formula	system	functional	net spin on all the La atoms [electrons]	net spin on all the O atoms [electrons]	net spin on all the Ti atoms [electrons]
A-type lanthanum oxide	Ti atom occupying a La lattice site (Ti(La)), charge state +2, total spin 1/2, point group approx. Cs	PBEsol on HSE06 geometries	-0.01	1.01	-0.01